Computed values

transition-state theory on HSE06-D3(BJ)//r²SCAN+rVV10 run on amorphous SiO2 with 4.1×10¹⁴ OH/cm², reaction Ru(tmm)(CO)3 → Ru(tmm)(CO)2* + CO (Ru(tmm)(CO)3 = tricarbonyl(trimethylenemethane)ruthenium) at a full inhibitor layer of phenol (bound by phenol + OH* → C6H5O* + H2O; 4.1 per nm²), less one molecule per cell,, lateral cell area 1.45 nm², under 10 Pa of gas (remark: not checked against measurements; a product has no bond to the surface, and might desorb; from a constrained structure, not a true saddle; one patch of a glass that a learned potential made; the constraint may raise the top; the slab has a lower form; with estimated vibrations) finished: log10 of the net rate per site in s⁻¹ at 150 °C, for this reaction in the absence of competing ones = -28.7, log10 of the net rate per site in s⁻¹ at 250 °C, for this reaction in the absence of competing ones = -23.6, log10 of the net rate per site in s⁻¹ at 350 °C, for this reaction in the absence of competing ones = -20.1
transition-state theory on rev-vdW-DF2//r²SCAN+rVV10 run on pristine W(110), reaction SiH3(NSi2H6) → SiH3* + NSi2H6* at a full inhibitor layer of aniline (bound by aniline → C6H6N* + ½ H2; 2.7 per nm²), lateral cell area 1.48 nm², under 10 Pa of gas (remark: not checked against measurements; an unconfirmed saddle; other bonds change too; the product can fall back, so it assumes a further step that takes 1 s; the true top may be higher; with estimated vibrations) finished: log10 of the net rate per site in s⁻¹ at 150 °C, for this reaction in the absence of competing ones = -1.7, log10 of the net rate per site in s⁻¹ at 250 °C, for this reaction in the absence of competing ones = -4.8, log10 of the net rate per site in s⁻¹ at 350 °C, for this reaction in the absence of competing ones = -6.8
transition-state theory on r²SCAN+rVV10 run on pristine Ru(0001), reaction HfCp(NMe2)3 → C11H22HfN3* + H* (by C-H scission; HfCp(NMe2)3 = (cyclopentadienyl)tris(dimethylamido)hafnium) at a full inhibitor layer of 1-octanethiol (bound by OctSH → C8H17S* + ½ H2; 5.7 per nm²), lateral cell area 1.57 nm², under 10 Pa of gas (remark: not checked against measurements; from a constrained structure, not a true saddle; the final products' energy is unknown; the inhibitors move aside, over an unknown barrier; with estimated vibrations) finished: log10 of the net rate per site in s⁻¹ at 150 °C, for this reaction in the absence of competing ones = -88.0, log10 of the net rate per site in s⁻¹ at 250 °C, for this reaction in the absence of competing ones = -72.5, log10 of the net rate per site in s⁻¹ at 350 °C, for this reaction in the absence of competing ones = -62.0
transition-state theory on rev-vdW-DF2//r²SCAN+rVV10 run on amorphous Al2O3 with 7.2×10¹⁴ OH/cm², reaction Si2H6 → SiH2(SiH3)* + H* (with one of the surface's OH pulled off it and onto the Si, so that the unit has no bond to the surface), lateral cell area 1.11 nm², under 10 Pa of gas (remark: this method missed its lab check on sticking probabilities; a lower path may exist; a product has no bond to the surface, and might desorb; includes a surface proton's move; one patch of a glass that a learned potential made; the product can fall back, so it assumes a further step that takes 1 s; the saddle may be that of another motion; the slab has a lower form; with estimated vibrations) finished: log10 of the net rate per site in s⁻¹ at 150 °C, for this reaction in the absence of competing ones = -10.8, log10 of the net rate per site in s⁻¹ at 250 °C, for this reaction in the absence of competing ones = -11.2, log10 of the net rate per site in s⁻¹ at 350 °C, for this reaction in the absence of competing ones = -11.5, log10 of the net rate per site in s⁻¹ at 450 °C, for this reaction in the absence of competing ones = -11.8
transition-state theory on optB88-vdW//r²SCAN+rVV10 run on Cl-covered m-HfO2(-111) (terminal: 2.3 nm⁻², bridging: 6.9 nm⁻²), reaction Cl* + Hf(NMe2)4 → NMe2* + HfCl(NMe2)3 (Hf(NMe2)4 = tetrakis(dimethylamido)hafnium), lateral cell area 1.31 nm², under 10 Pa of gas (remark: r2SCAN+rVV10 missed its lab check on sticking probabilities; a lower path may exist; includes the strain of a crowded layer) finished: log10 of the net rate per site in s⁻¹ at 150 °C, for this reaction in the absence of competing ones = -11.8, log10 of the net rate per site in s⁻¹ at 250 °C, for this reaction in the absence of competing ones = -10.7, log10 of the net rate per site in s⁻¹ at 350 °C, for this reaction in the absence of competing ones = -9.9, log10 of the net rate per site in s⁻¹ at 450 °C, for this reaction in the absence of competing ones = -9.3
transition-state theory on rev-vdW-DF2//r²SCAN+rVV10 run on clean TiN(100), reaction [C6H5N]H* + Y(MeCp)3 → [C6H5N]Y(MeCp)2* + MeCpH (Y(MeCp)3 = tris(methylcyclopentadienyl)yttrium) at a full inhibitor layer of aniline (bound by aniline → C6H6N* + ½ H2; 4.5 per nm²), less one molecule per cell,, lateral cell area 1.78 nm², under 10 Pa of gas (remark: not checked against measurements; from a constrained structure, not a true saddle; the final products' energy is unknown; with estimated vibrations) finished: log10 of the net rate per site in s⁻¹ at 150 °C, for this reaction in the absence of competing ones = -40.9, log10 of the net rate per site in s⁻¹ at 250 °C, for this reaction in the absence of competing ones = -33.6, log10 of the net rate per site in s⁻¹ at 350 °C, for this reaction in the absence of competing ones = -28.5
transition-state theory on rev-vdW-DF2//r²SCAN+rVV10 run on pristine Cu(111), reaction Ru(tmm)(CO)3 → Ru(CO)3* + tmm* (Ru(tmm)(CO)3 = tricarbonyl(trimethylenemethane)ruthenium) at a full inhibitor layer of octylphosphonic acid (bound by OctPO3H2 → PC8H18O3* + ½ H2; 5.4 per nm²), lateral cell area 1.48 nm², under 10 Pa of gas (remark: not checked against measurements; a structure isn't fully relaxed; a surface atom is drawn up, over an unknown barrier; from a constrained structure, not a true saddle; its electronic state is in doubt; the final products' energy is unknown; the inhibitors move aside, over an unknown barrier; with estimated vibrations) finished: log10 of the net rate per site in s⁻¹ at 150 °C, for this reaction in the absence of competing ones = -51.5, log10 of the net rate per site in s⁻¹ at 250 °C, for this reaction in the absence of competing ones = -41.7, log10 of the net rate per site in s⁻¹ at 350 °C, for this reaction in the absence of competing ones = -35.1
transition-state theory on r²SCAN+rVV10 run on ZnO(0001) (wurtzite, hydroxylated, bridging OH 5.6/nm²), reaction Ru(EtCp)2 → Ru(EtCp)* + EtCp* (Ru(EtCp)2 = bis(ethylcyclopentadienyl)ruthenium) at a full inhibitor layer of (dimethylamino)trimethylsilane (bound by SiMe3(NMe2) + H* → SiC3H9* + C2H7N; 2.8 per nm²), lateral cell area 1.44 nm², under 10 Pa of gas (remark: not checked against measurements; from a constrained structure, not a true saddle; other bonds change too; the final products' energy is unknown; the polar slab has an unscreened field; with estimated vibrations) finished: log10 of the net rate per site in s⁻¹ at 150 °C, for this reaction in the absence of competing ones = -62.2, log10 of the net rate per site in s⁻¹ at 250 °C, for this reaction in the absence of competing ones = -50.5, log10 of the net rate per site in s⁻¹ at 350 °C, for this reaction in the absence of competing ones = -42.5
transition-state theory on r²SCAN+rVV10 run on bare Ir(111), reaction [C4H9S]* + MoO2Cl2 → Cl* + [C4H9S]MoO2Cl at a full inhibitor layer of butanethiol (bound by BuSH → C4H9S* + ½ H2; 5.7 per nm²), less one molecule per cell,, 1.59 nm² cell, gas at 10 Pa (remark: not checked against measurements; from a constrained structure, not a true saddle; the adsorbed precursor is ionized, so this holds only at about one per cell; the products lie above the transition state; the separated products may be too high; the top may be a constrained point on the way into the layer; with estimated vibrations) finished: log10 of the net rate per site in s⁻¹ at 250 °C, for this reaction in the absence of competing ones = -6.7, log10 of the net rate per site in s⁻¹ at 400 °C, for this reaction in the absence of competing ones = -4.0, log10 of the net rate per site in s⁻¹ at 550 °C, for this reaction in the absence of competing ones = -2.2
transition-state theory on optB88-vdW//r²SCAN+rVV10 run on bare Si0.5Ge0.5(100), with buckled dimers (p(2×2)), reaction SiCl4 → SiCl3* + Cl*, 1.22 nm² cell, gas at 10 Pa (remark: r2SCAN+rVV10 missed its lab check on sticking probabilities; a lower path may exist; one random arrangement of the alloy; the product may have a lower form; the saddle covers only part of the step) finished: log10 of the net rate per site in s⁻¹ at 250 °C, for this reaction in the absence of competing ones = 1.0, log10 of the net rate per site in s⁻¹ at 350 °C, for this reaction in the absence of competing ones = 0.9, log10 of the net rate per site in s⁻¹ at 450 °C, for this reaction in the absence of competing ones = 0.6
transition-state theory on HSE06-D3(BJ)//r²SCAN+rVV10 run on amorphous Ta2O5 with 4.7×10¹⁴ OH/cm², reaction O-H* + MoCl5 → O-MoCl4* + HCl at a full inhibitor layer of trimethoxy(propyl)silane (bound by Si(nPr)(OMe)3 + H* → SiC5H13O2* + CH4O; 1.6 per nm²), less one molecule per cell,, lateral cell area 1.27 nm², under 10 Pa of gas (remark: not checked against measurements; one patch of a glass that a learned potential made; the slab has a lower form; with estimated vibrations) finished: log10 of the net rate per site in s⁻¹ at 250 °C, for this reaction in the absence of competing ones = 4.1, log10 of the net rate per site in s⁻¹ at 400 °C, for this reaction in the absence of competing ones = 4.1, log10 of the net rate per site in s⁻¹ at 550 °C, for this reaction in the absence of competing ones = 4.0
transition-state theory on rev-vdW-DF2//r²SCAN+rVV10 run on (0001)-oriented AlN (uppermost Al sites ¾ NH2, ¼ NH3) with N-bound MoOF3 left by HF elimination between MoOF4 and a surface N-H group, reaction MoOF3* + H2 → MoHF3(OH)*, lateral cell area 1.00 nm², under 10 Pa of gas (remark: not checked against measurements; the adsorbed and transition states count from slightly different forms of the surface; the polar slab has an unscreened field; the precursor's own reaction is doubtful; the product can fall back, so it assumes a further step that takes 1 s; the reference surface relaxed to a lower form; with estimated vibrations) finished: log10 of the net rate per site in s⁻¹ at 150 °C, for this reaction in the absence of competing ones = -23.5, log10 of the net rate per site in s⁻¹ at 250 °C, for this reaction in the absence of competing ones = -21.3, log10 of the net rate per site in s⁻¹ at 350 °C, for this reaction in the absence of competing ones = -19.7, log10 of the net rate per site in s⁻¹ at 450 °C, for this reaction in the absence of competing ones = -18.7
transition-state theory on r²SCAN+rVV10 run on O-precovered Mo(110) (θ = 0.5 ML, threefold hollows, 2×1 structure), reaction Hf(NMe2)4 → C8H23HfN4* + H* (by C-H scission, on the surface's metal atoms; Hf(NMe2)4 = tetrakis(dimethylamido)hafnium) at a full inhibitor layer of butanethiol (bound by BuSH → C4H9S* + ½ H2; 5.0 per nm²), less one molecule per cell,, lateral cell area 1.82 nm², under 10 Pa of gas (remark: not checked against measurements; a product has no bond to the surface, and might desorb; an unconfirmed saddle; assumes that the H is carried off; the inhibitors move aside, over an unknown barrier; the reference layer relaxed to a lower form; with estimated vibrations) finished: log10 of the net rate per site in s⁻¹ at 150 °C, for this reaction in the absence of competing ones = -17.7, log10 of the net rate per site in s⁻¹ at 250 °C, for this reaction in the absence of competing ones = -15.8, log10 of the net rate per site in s⁻¹ at 350 °C, for this reaction in the absence of competing ones = -14.4
transition-state theory on rev-vdW-DF2//r²SCAN+rVV10 run on hydroxylated hexagonal La2O3(0001), with 10.0 OH per nm², reaction O-H* + HfCl4 → O-HfCl3* + HCl, 1.20 nm² cell, gas at 10 Pa (remark: this method missed its lab check on sticking probabilities; a higher saddle may lie on the way; includes a rearrangement of the surface; other bonds change too; the saddle may be that of another motion; the slab has a lower form; the surface has many forms, and lower ones may exist) finished: log10 of the net rate per site in s⁻¹ at 150 °C, for this reaction in the absence of competing ones = -1.2, log10 of the net rate per site in s⁻¹ at 250 °C, for this reaction in the absence of competing ones = 1.9, log10 of the net rate per site in s⁻¹ at 350 °C, for this reaction in the absence of competing ones = 3.8
transition-state theory on r²SCAN+rVV10 run on amorphous Si3N4 with 4.3 F and 4.3 NH per nm², reaction N-H* + Mo(PhEt)2 → N-Mo(PhEt)(PhEt·H)* (Mo(PhEt)2 = bis(ethylbenzene)molybdenum), 1.16 nm² cell, gas at 10 Pa (remark: this method missed its lab check on sticking probabilities; a lower path may exist; a structure isn't fully relaxed; crowded by its periodic images; its edge-sharing tetrahedra may be unusually reactive; one patch of a glass that a learned potential made; the product can fall back, so it assumes a further step that takes 1 s; the slab has a lower form; with estimated vibrations) finished: log10 of the net rate per site in s⁻¹ at 150 °C, for this reaction in the absence of competing ones = -19.0, log10 of the net rate per site in s⁻¹ at 250 °C, for this reaction in the absence of competing ones = -18.5, log10 of the net rate per site in s⁻¹ at 350 °C, for this reaction in the absence of competing ones = -18.0, log10 of the net rate per site in s⁻¹ at 450 °C, for this reaction in the absence of competing ones = -17.7
transition-state theory on r²SCAN+rVV10 run on pristine Rh(111), reaction HfCl4 → HfCl3* + Cl* at a full inhibitor layer of (dimethylamino)trimethylsilane (bound by SiMe3(NMe2) → SiC5H14N* + ½ H2; 2.0 per nm²), less one molecule per cell,, lateral cell area 0.99 nm², under 10 Pa of gas (remark: not checked against measurements; r2SCAN+rVV10's magnetism here may be an artefact; the product can fall back, so it assumes a further step that takes 1 s; with estimated vibrations) finished: log10 of the net rate per site in s⁻¹ at 150 °C, for this reaction in the absence of competing ones = 3.8, log10 of the net rate per site in s⁻¹ at 250 °C, for this reaction in the absence of competing ones = 3.3, log10 of the net rate per site in s⁻¹ at 350 °C, for this reaction in the absence of competing ones = 3.0
transition-state theory on r²SCAN+rVV10 run on native cobalt oxide, modelled as wurtzite CoO(0001) with 5.7 bridging OH/nm², reaction RuCpEt(CO)2 → Ru(C5H5)Et(CO)* + CO (RuCpEt(CO)2 = dicarbonyl(cyclopentadienyl)(ethyl)ruthenium), lateral cell area 1.40 nm², under 10 Pa of gas (remark: this method missed its lab check on sticking probabilities; a higher saddle may lie on the way; other bonds change too; with estimated vibrations) finished: log10 of the net rate per site in s⁻¹ at 150 °C, for this reaction in the absence of competing ones = -13.1, log10 of the net rate per site in s⁻¹ at 250 °C, for this reaction in the absence of competing ones = -11.0, log10 of the net rate per site in s⁻¹ at 350 °C, for this reaction in the absence of competing ones = -9.5, log10 of the net rate per site in s⁻¹ at 450 °C, for this reaction in the absence of competing ones = -8.4
transition-state theory on r²SCAN+rVV10 run on H-terminated Si(110) (one H per top-layer Si atom), reaction Si-H* + MoO2Cl2 → Si-MoO2Cl* + HCl, lateral cell area 1.25 nm², under 10 Pa of gas (remark: this method missed its lab check on sticking probabilities; a higher saddle may lie on the way; a spin crossing wasn't calculated; an unconfirmed saddle; from a constrained structure, not a true saddle; the product isn't quite the equation's) finished: log10 of the net rate per site in s⁻¹ at 150 °C, for this reaction in the absence of competing ones = -16.4, log10 of the net rate per site in s⁻¹ at 250 °C, for this reaction in the absence of competing ones = -13.3, log10 of the net rate per site in s⁻¹ at 350 °C, for this reaction in the absence of competing ones = -11.1, log10 of the net rate per site in s⁻¹ at 450 °C, for this reaction in the absence of competing ones = -9.5
transition-state theory on rev-vdW-DF2//r²SCAN+rVV10 run on bare Pt(111), reaction MoCl5 → MoCl4* + Cl* at a full inhibitor layer of pyridine (bound by pyridine → C5H4N* + ½ H2; 4.2 per nm²), 1.67 nm² cell, gas at 10 Pa (remark: not checked against measurements; a product has no bond to the surface, and might desorb; each molecule is taken to wait as the bound ion; the adsorbed precursor is ionized, so this holds only at about one per cell; the product can fall back, so it assumes a further step that takes 1 s; with estimated vibrations) finished: log10 of the net rate per site in s⁻¹ at 250 °C, for this reaction in the absence of competing ones = -8.9, log10 of the net rate per site in s⁻¹ at 400 °C, for this reaction in the absence of competing ones = -7.3, log10 of the net rate per site in s⁻¹ at 550 °C, for this reaction in the absence of competing ones = -8.2
transition-state theory on rev-vdW-DF2//r²SCAN+rVV10 run on bare NiSi(010) surface, indexed in Pnma with b as the shortest axis, reaction [C4H9S]* + Hf(NMe2)4 → NMe2* + [C4H9S]Hf(NMe2)3 (Hf(NMe2)4 = tetrakis(dimethylamido)hafnium) at a full inhibitor layer of butanethiol (bound by BuSH → C4H9S* + H*; 4.4 per nm²), lateral cell area 1.13 nm², under 10 Pa of gas (remark: not checked against measurements; crowded by its periodic images; from a constrained structure, not a true saddle; the final products' energy is unknown; the slab has a lower form; with estimated vibrations) finished: log10 of the net rate per site in s⁻¹ at 150 °C, for this reaction in the absence of competing ones = -53.6, log10 of the net rate per site in s⁻¹ at 250 °C, for this reaction in the absence of competing ones = -44.7, log10 of the net rate per site in s⁻¹ at 350 °C, for this reaction in the absence of competing ones = -38.7